With DFT-r2SCAN, we obtain for tetragonal Ni5Cu2Zn in I4/mmm a Zn quadrupolar coupling constant CQ (absolute value) of 1.57 MHz and a frequency of the uppermost Zn NQR line of 0.471 MHz.